BiSbSi2O7 in C2; DFT-PBEsol (remark: doubtful: the cell and its end members may not have kept one structure); energy of mixing from Bi2Si2O7 and Sb2Si2O7 in the C2/m structure: -4.294 meV/atom